First-principles data

Calculations on non-polar orthorhombic (Pbcn) HfO2 with Al on 6.25% of the cation sites, compensating vacancies on 1.56% of the O sites and uncompensated vacancies on 1.56% of the O sites (no applied stress, one SQS realization with cell contents Hf30Al2O62) with r2SCAN+rVV10 (remark: not checked against measurements) yield a ΔE relative to the polar Pca2_1 phase of 75.4 meV per formula unit.
Calculations on tetragonal P42/nmc Hf0.5Zr0.5O2 with Gd and Nb substituting 12.5% and 12.5% of the cations, respectively (no applied stress, one SQS realization with cell contents Hf12Zr12Gd4Nb4O64) with PBEsol (remark: the same calculation in r2SCAN+rVV10 missed its lab check) yield a ΔE relative to the polar Pca2_1 phase of -13.1 meV per formula unit.
With HSE06 on r2SCAN+rVV10 geometries, we obtain for the nonpolar orthorhombic Pbcn polymorph of HfO2 (at the equilibrium lattice parameters) (remark: not checked against measurements) a ΔE relative to the polar Pca2_1 phase of -4.1 meV per formula unit.
With PBEsol, we obtain for antipolar orthorhombic (Pbca) HfO2 with Be on 6.25% of the cation sites and compensating vacancies on 3.12% of the O sites (stress-free, one quasi-random Hf30Be2O62 cell) (remark: not checked against measurements) a ΔE relative to the polar Pca2_1 phase of -1.4 meV per formula unit.
With r2SCAN+rVV10, we obtain for tetragonal ZrO2 in P42/nmc with Gd at 6.25% and Si at 3.12% of the cation sites and O vacancies at 1.56% of the O sites for charge neutrality (no applied stress, one SQS realization with cell contents Zr29Gd2SiO63) (remark: this method missed its lab check) a ΔE relative to the polar Pca2_1 phase of -35.5 meV per formula unit.
With r2SCAN+rVV10, we obtain for antipolar orthorhombic (Pbca) ZrO2 doped with 3.12 cat.% Mn, charge-compensated by oxygen vacancies on 1.56% of the O sites (no applied stress, one SQS realization with cell contents Zr31MnO63) (remark: not checked against measurements) a ΔE relative to the polar Pca2_1 phase of -10.9 meV per formula unit.
With HSE06 on r2SCAN+rVV10 geometries, we obtain for Pbca-phase ZrO2:Si (Si on 6.25% of cation sites) containing uncompensated vacancies on 1.56% of O sites (no applied stress, one SQS realization with cell contents Zr30Si2O63) (remark: not checked against measurements) a ΔE relative to the polar Pca2_1 phase of 23.8 meV per formula unit.
Calculations on monoclinic (P21/c) ZrO2 with La on 12.5% and Ti on 6.25% of cation sites and compensating vacancies on 3.12% of O sites (no applied stress, one SQS realization with cell contents Zr26La4Ti2O62) with r2SCAN+rVV10 (remark: not checked against measurements; the polar phase is strongly distorted) yield a ΔE relative to the polar Pca2_1 phase of 1.8 meV per formula unit.
Calculations on the nonpolar orthorhombic Pbcn polymorph of HfO2 at cation fractions of 3.12% Al and 3.12% Nb (no applied stress, one SQS realization with cell contents Hf30AlNbO64) with PBEsol (remark: not checked against measurements) yield a ΔE relative to the polar Pca2_1 phase of 41.1 meV per formula unit.
With LDA, we obtain for monoclinic (P21/c) Hf0.5Zr0.5O2 with Al on 6.25% of the cation sites, Ce on 3.12% of the cation sites and compensating vacancies on 1.56% of the O sites (stress-free, one quasi-random Zr15Hf14Al2CeO63 cell) (remark: not checked against measurements) a ΔE relative to the polar Pca2_1 phase of -34.5 meV per formula unit.
Calculations on (Sc, Ta):ZrO2, antipolar orthorhombic Pbca, Sc/(all cations) = 6.25%, Ta/(all cations) = 6.25% (no applied stress, one SQS realization with cell contents Zr28Sc2Ta2O64) with r2SCAN+rVV10 (remark: not checked against measurements) yield a ΔE relative to the polar Pca2_1 phase of -12.9 meV per formula unit.
With r²SCAN, we obtain for antipolar orthorhombic (Pbca) ZrO2 doped with 3.12 cat.% Co, charge-compensated by oxygen vacancies on 1.56% of the O sites (no applied stress, one SQS realization with cell contents Zr31CoO63) (remark: not checked against measurements) a ΔE relative to the polar Pca2_1 phase of -6.9 meV per formula unit.